Task: estimate the r2SCAN on HSE06 geometries result for Hf on Al's site next to Si on Al's site in alpha-Al2O3 [R-3c] (charge +1, spin 1/2, about C3 symmetry, nucleus: Si with 3 O at 1.68 Å, part of the defect and with the most spin) (remark: this charge is never the stable one).
Answer: N↑ − N↓ in the atom's Voronoi cell 0.423 electrons

Task: estimate the DD-PBE0 on HSE06 geometries result for a Hg_Si center in zinc blende Si0.5Ge0.5 (an ordered alloy, charge +1, spin 3/2, about Td symmetry, nucleus: Ge with 4 Si at 2.40 Å, 6.08 Å from the atom with the most spin, mean of 12 alike) (remark: the ground state is unsure; probably depends on the cell's size; sensitive to the k-mesh).
Answer: N↑ − N↓ in the atom's Voronoi cell 0.032 electrons

Task: estimate the PBEsol on HSE06 geometries result for the Si_Hf–W_Hf complex in monoclinic hafnium oxide [P21/c] (charge -2, spin 1, about C1 symmetry, nucleus: W with 6 O at 2.02 to 2.24 Å, part of the defect and with the most spin) (remark: may be spin-contaminated).
Answer: N↑ − N↓ in the atom's Voronoi cell 2.051 electrons

Task: estimate the DD-PBE0 on HSE06 geometries result for Be on Si's site next to P on C's site in 4H-SiC [P63mc] (4H polytype, charge 0, spin 1/2, on the hexagonal site of Si and the quasi-cubic site of C, about C1 symmetry, nucleus: P with 1 Be at 2.12 Å and 3 Si at 2.16 to 2.17 Å, part of the defect and with the most spin).
Answer: N↑ − N↓ in the atom's Voronoi cell 0.231 electrons

Q: What does DFT-HSE06 give for the Cl_O–Sr_Zr complex in monoclinic zirconia (charge -2, spin 1/2, on the O site with 3 Zr at a mean 2.09 Å, about C1 symmetry, nucleus: Zr with 7 O at 2.06 to 2.30 Å, 3.09 Å from the atom with the most spin)?
A: The N↑ − N↓ in the atom's Voronoi cell is 0.188 electrons, the PAW-sphere s spin population of the atom is 0.013 electrons, the PAW-sphere p spin population of the atom is 0.001 electrons, the d-orbital spin population in the atom's PAW sphere is 0.130 electrons and the f-projected spin magnetization within the atom's PAW sphere is 0.001 electrons.

Q: What does DFT-HSE06 give for a Sn_La center in hexagonal lanthanum oxide (charge 0, spin 1/2, about C3v symmetry, nucleus: Sn with 4 O at 2.09 to 2.10 Å, part of the defect and with the most spin) (remark: this charge is never the stable one)?
A: The N↑ − N↓ in the atom's Voronoi cell is 0.442 electrons, the PAW-sphere s spin population of the atom is 0.280 electrons, the PAW-sphere p spin population of the atom is 0.090 electrons, the d-orbital spin population in the atom's PAW sphere is 0.012 electrons and the f-projected spin magnetization within the atom's PAW sphere is 0.009 electrons.

Task: estimate the DD-PBE0 on HSE06 geometries result for the C_N–N_O complex in sinoite (disilicon dinitride oxide) (charge -1, spin 1/2, about C1 symmetry, nucleus: Si with 1 O at 1.63 Å, 2 N at 1.73 Å and 1 C at 1.79 Å, 1.79 Å from the atom with the most spin).
Answer: N↑ − N↓ in the atom's Voronoi cell 0.020 electrons

Task: estimate the r2SCAN on HSE06 geometries result for Mn on Ga's site next to interstitial F in wurtzite GaN [P63mc] (charge 0, spin 3/2, about Cs symmetry, nucleus: F with 1 Mn at 1.82 Å and 2 Ga at 2.04 Å, part of the defect, 1.82 Å from the atom with the most spin).
Answer: N↑ − N↓ in the atom's Voronoi cell 0.010 electrons

Q: What does DD-PBE0 on HSE06 geometries give for C on O's site in beta-Ga2O3 [C2/m] (charge -1, spin 1/2, on the O site with 3 Ga at a mean 1.87 Å, about Cs symmetry, nucleus: Ga with 4 O at 1.84 to 1.85 Å, 3.36 Å from the atom with the most spin, mean of 2 alike)?
A: The N↑ − N↓ in the atom's Voronoi cell is 0.000 electrons.

Q: What does DD-PBE0 on HSE06 geometries give for the N_Si–Se_Si complex in Si (silicon) (charge 0, spin 1/2, about C3v symmetry, nucleus: Si with 4 Si at 2.35 to 2.37 Å, 3.75 Å from the atom with the most spin, mean of 6 alike) (remark: the cell is far too small for this state; sensitive to the k-mesh)?
A: The N↑ − N↓ in the atom's Voronoi cell is 0.010 electrons.

Task: estimate the DFT-HSE06 result for the Cd_In–Cd_In complex in InP (indium phosphide) (charge -1, spin 1/2, about C2v symmetry, nucleus: In with 4 P at 2.55 to 2.57 Å, 6.4 Å from the atom with the most spin, mean of 2 alike) (remark: probably depends on the cell's size).
Answer: N↑ − N↓ in the atom's Voronoi cell 0.007 electrons, PAW-sphere s spin population of the atom -0.001 electrons, PAW-sphere p spin population of the atom 0.009 electrons and d-orbital spin population in the atom's PAW sphere 0.005 electrons

Q: What does r2SCAN on HSE06 geometries give for N on O's site next to a vacancy of O in cubic Y2O3 [Ia-3] (charge +2, spin 1/2, about C1 symmetry, nucleus: Y with 5 O at 2.22 to 2.34 Å and 1 N at 2.39 Å, 2.39 Å from the atom with the most spin)?
A: The N↑ − N↓ in the atom's Voronoi cell is -0.003 electrons.

Task: estimate the r2SCAN on HSE06 geometries result for an In_C center in cubic diamond (carbon) (charge +1, spin 1, about C3v symmetry, nucleus: C with 3 C at 1.50 Å and 1 In at 1.88 Å, 3.14 Å from the atom with the most spin).
Answer: N↑ − N↓ in the atom's Voronoi cell 0.001 electrons

Task: estimate the PBEsol on HSE06 geometries result for a Nb_Ge center in Ge (germanium) (at the measured lattice, charge -1, spin 1, about Td symmetry, nucleus: Nb with 4 Ge at 2.53 Å, part of the defect and with the most spin).
Answer: N↑ − N↓ in the atom's Voronoi cell 1.401 electrons

Q: What does r2SCAN on HSE06 geometries give for the Ga_Al–V_N complex in AlN (aluminum nitride) (charge 0, spin 1/2, about C1 symmetry, nucleus: Ga with 3 N at 1.97 to 2.00 Å, part of the defect and with the most spin)?
A: The N↑ − N↓ in the atom's Voronoi cell is 0.267 electrons.

Q: What does DD-PBE0 on HSE06 geometries give for Y on Ti's site next to Y on Ti's site in anatase TiO2 [I41/amd] (charge -1, spin 1/2, about C1 symmetry, nucleus: Y with 6 O at 2.09 to 2.37 Å, part of the defect, 2.37 Å from the atom with the most spin)?
A: The N↑ − N↓ in the atom's Voronoi cell is -0.001 electrons.

Q: What does DFT-HSE06 give for the F_O–N_O complex in ordered Hf0.5Zr0.5O2 [Pc] (polar orthorhombic phase, Hf and Zr in alternate (001) planes, charge -1, spin 1/2, on the O site with 1 Hf and 2 Zr at a mean 2.11 Å and the O site with 2 Hf and 2 Zr at a mean 2.19 Å, about C1 symmetry, nucleus: Hf with 7 O at 2.06 to 2.23 Å, 3.38 Å from the atom with the most spin)?
A: The N↑ − N↓ in the atom's Voronoi cell is 0.019 electrons, the PAW-sphere s spin population of the atom is 0.001 electrons and the d-orbital spin population in the atom's PAW sphere is 0.018 electrons.

Q: What does DD-PBE0 on HSE06 geometries give for the Y_Zr–H_i complex in zircon (ZrSiO4) (charge -1, spin 1/2, about C1 symmetry, nucleus: Y with 8 O at 2.22 to 2.50 Å, part of the defect, 3.74 Å from the atom with the most spin) (remark: this charge is never the stable one)?
A: The N↑ − N↓ in the atom's Voronoi cell is 0.000 electrons.

Q: What does PBEsol on HSE06 geometries give for the N_P–H_i complex in GaP (gallium phosphide) (charge 0, spin 1/2, about C3v symmetry, nucleus: P with 4 Ga at 2.36 Å, 4.32 Å from the atom with the most spin, mean of 3 alike)?
A: The N↑ − N↓ in the atom's Voronoi cell is 0.000 electrons.

Task: estimate the PBEsol on HSE06 geometries result for an Ir_Ga center in GaAs (gallium arsenide) (charge 0, spin 1, about Cs symmetry, nucleus: Ga with 4 As at 2.45 Å, 4.05 Å from the atom with the most spin, mean of 2 alike) (remark: the ground state is unsure).
Answer: N↑ − N↓ in the atom's Voronoi cell 0.030 electrons

Q: What does r2SCAN on HSE06 geometries give for a Pb_Si center in β-silicon nitride [P63/m] (charge -1, spin 1/2, about Cs symmetry, nucleus: Si with 4 N at 1.66 to 1.76 Å, 3.22 Å from the atom with the most spin, mean of 2 alike) (remark: this charge is never the stable one)?
A: The N↑ − N↓ in the atom's Voronoi cell is 0.006 electrons.

Task: estimate the DFT-HSE06 result for a Cr_Sn center in tetragonal rutile tin dioxide (charge +2, spin 1, about C2v symmetry, nucleus: Cr with 6 O at 1.67 to 2.26 Å, part of the defect and with the most spin).
Answer: N↑ − N↓ in the atom's Voronoi cell 1.190 electrons, PAW-sphere s spin population of the atom 0.008 electrons, PAW-sphere p spin population of the atom 0.010 electrons and d-orbital spin population in the atom's PAW sphere 1.185 electrons

Q: What does PBEsol on HSE06 geometries give for the Si_B–H_i complex in h-boron nitride [P63/mmc] (at the measured lattice, charge +1, spin 1/2, about Cs symmetry, nucleus: Si with 3 N at 1.69 to 1.80 Å, part of the defect and with the most spin) (remark: this charge is never the stable one)?
A: The N↑ − N↓ in the atom's Voronoi cell is 0.543 electrons.

Q: What does DFT-HSE06 give for a Tc_In center in bixbyite indium oxide [Ia-3] (charge +3, spin 1/2, on the In site with 6 O at a mean 2.19 Å, about C2 symmetry, nucleus: In with 6 O at 2.10 to 2.39 Å, 3.92 Å from the atom with the most spin, mean of 2 alike)?
A: The N↑ − N↓ in the atom's Voronoi cell is 0.001 electrons.